DFT results

* Zr2TiFe2Cu intermetallic in I4/mmm: MS2 (remark: doubtful: it includes the strain energy of another functional's geometry) formation energy -0.21 eV per atom
* Zn2SiO4 in I-42m, (100)-oriented surface, 7.1 Å thick film: LDA valence band maximum below the vacuum level 7.99 eV
* FrCuAs (francium copper arsenide) in C2/m: PBEsol V/N 30.9 Å³ per atom
* CsKPdH4 (cesium potassium palladium hydride) in I-4m2, (100)-oriented surface, 6.1 Å thick film: AM05 electron affinity (EA) 0.88 eV
* Ca2Pd5PtAl4 intermetallic in Cmmm: TPSS (remark: doubtful: it includes the strain energy of another functional's geometry) formation energy -0.84 eV per atom
* Ag3Te2 in P-421m, (001) surface, 5.1 Å film: r2SCAN+SOC work function Φ 5.18 eV
* TiGeO4 in C2/m: HISS theoretical energy gap 5.37 eV
* L21 TaCo2Ga, (110)-oriented surface, 8.3 Å thick film: LDA work function Φ 4.85 eV
* Sc3BiTe2 (scandium bismuth telluride) in I4/mmm: r2SCAN unit cell dimension a 4.192 Å, unit cell dimension c 17.79 Å, density 6.364 g/cc, mean NN distance 2.958 Å, minimum interatomic distance 2.956 Å
* In9Ga2Sn intermetallic in Pmmm, neutral missing gallium atom, 24-atom supercell, referenced to the pure elements: r2SCAN+SOC (remark: doubtful: it includes the strain energy of another functional's geometry) E_form -0.22 eV
* TiPt intermetallic in Pnma, (001)-oriented surface, 8.2 Å thick film: PBEsol E_surf 2.18 J m⁻²
* Cd2SeTe in P3m1, neutral cadmium on the tellurium site, 36-atom supercell, referenced to the pure elements: r2SCAN E_form 3.17 eV
* Y3AuZn2 intermetallic in P-3m1, (11-20)-oriented surface, 12.5 Å thick film: r2SCAN electronic density of states near the Fermi level (within about 0.2 eV) 0.741 states/eV per atom
* Zr6GaBi intermetallic in Pm-3: BEEF-vdW electronic density of states near the Fermi level (within about 0.4 eV) 1.254 states/eV per atom
* Fe2PtPdNi2 intermetallic in P4/mmm, (110)-oriented surface, 3.7 Å thick film: r2SCAN mean NN distance 2.417 Å, film thickness (nucleus to nucleus) 1.932 Å, minimum interatomic distance 2.326 Å
* MoIr2 intermetallic in Pnma, (100)-oriented surface, 7.1 Å thick film: HSEsol (remark: doubtful: it includes the strain energy of another functional's geometry) E_surf 3.62 J m⁻²
* Ta5As2P3 in P-6m2, silicon-for-arsenic substitution, substitution level 1/6: PBEsol substitution energy 0.98 eV
* LiSnAs (lithium tin arsenide) in R-3m, neutral missing tin atom, 24-atom supercell, referenced to the pure elements: TPSS (remark: doubtful) E_form 1.47 eV
* LuAlO3 (lutetium aluminum oxide) in Pnma, (001)-oriented surface, 5.1 Å thick film: PBEsol E_surf 1.57 J m⁻²
* rhombohedral LaGaO3 in R-3c, antimony-for-gallium substitution, substitution level 1/6: HSE06 (remark: doubtful: two programs disagree under PBEsol) substitution energy 4.33 eV
* Cu2MoSe4 (copper molybdenum selenide) in I-42m, sheet, 1L: optB86b-vdW theoretical Eg (direct) 1.356 eV
* CaZrIr2Al intermetallic in I-4m2, (100)-oriented surface, 4.2 Å thick film: LDA work function Φ 2.93 eV
* Pd14SnSb (palladium tin antimonide) in P4/mmm, neutral tin on the palladium site (site 4 of 5), supercell size: 32 atoms: PBEsol electronic density of states near the Fermi level (within about 0.4 eV) 0.830 states/eV per atom
* CaPtCuGa2 intermetallic in P4/nmm: PBEsol V/N 18.0 Å³ per atom
* PdAu2Al6 intermetallic in C2/m, neutral missing aluminum atom (next to 6 Al, 2 Au and 2 Pd), supercell size: 45 atoms: HSE06 electronic density of states near the Fermi level (within about 0.4 eV) 0.293 states/eV per atom
* CaPd2SiP in I4mm: PET-OMAD-S (machine-learned potential) V/N 16.6 Å³ per atom
* KHBr2 in I4/mcm: PET-MAD-S 1.6 (machine-learned potential) V/N 27.7 Å³ per atom
* ZrNb3Al2C2 (zirconium niobium aluminum carbide) in P3m1, boron-for-carbon substitution (next to 3 Nb and 3 Zr), substitution level 1/8: r2SCAN+D3(BJ) (remark: doubtful) substitution energy 0.91 eV
* BaCuSi (barium copper silicide) in P4/nmm, (100)-oriented surface, 10.4 Å thick film: HSE06 (remark: doubtful: it includes the strain energy of another functional's geometry) E_surf 0.68 J m⁻²
* LaPtSn2 intermetallic in P21/m, potassium-for-lanthanum substitution (15-fold site), substitution level 1/8: HSE06 (remark: doubtful) substitution energy 2.55 eV
* SrIn2Bi intermetallic, (100) film, film thickness ~10 Å, plane indexed on the ordered lattice, Al replacing the outermost In atoms: TM theoretical energy gap 0.00 eV
* Ti4PtZn in P4/mmm, (101) surface, 8.9 Å film: r2SCAN electronic density of states near the Fermi level (within about 0.2 eV) 0.935 states/eV per atom